Computed values

compound  case  method  remark  result
clean (001)-oriented monoclinic HfO₂ surface  Xe atom (bonded to Hf of the surface) of reacted XeF2 (split into Xe (on Hf) and 2 × F (on Hf)), coverage 0.95 per nm²  HSE06 ΔSCF on r2SCAN+rVV10 geometries  its lab check passed, but had no case like this; the surface is metastable, as it has a lower form; other products may be lower  binding energy Eb of the xenon 3d5/2 level with respect to the vacuum level of the surface without adsorbates (calibrated to one measured line) 675.66 eV
interstitial H near the interface of amorphous Al2O3 on SnO(001)  5.3 Å into the SnO from interface 2, bonded to 1 O at charge +1, bonded to 2 Sn at charge -1  HSE06+D3(BJ)  one site in one model  M_tot (spin) for charge state +1 0.00 Bohr magnetons; H–O bond length, the shortest bond of the H atom, in charge state +1 0.984 Å; IAO partial charge on H (charge state +1) 0.32 e
the aqueous cleavage of the Sc-O bond of Sc(OH)2(H2O)-OSi(OH)3 (a cluster model of a silicate of Sc) by HF  3 further explicit waters, etchant at 1 mol/L, a path on which the metal first binds the new group  r2SCAN-D4/SMD//B3LYP-D4  this method missed its lab check; the change with temperature is unreliable; the metal has fewer neighbors than in many solids, so may react far more easily than its film; the metal may hold too few waters; ωB97M-V's barriers on metals are below measured ones; forms with a further bridge, which can be much lower, were left out  log10 of the reaction rate per bond in 1/s from the Eyring equation at 80 °C with 1 M etchant 5.7
the gas-phase ion-pair formation e⁻ + Ti(NMe2)3(SMe) → Ti(NMe2)2(SMe)⁻ + NMe2⁺ (rearranged) + e⁻  -  ωB97M-V//ωB97X-D3(BJ)  not checked against measurements  0 K thermochemical threshold energy 8.44 eV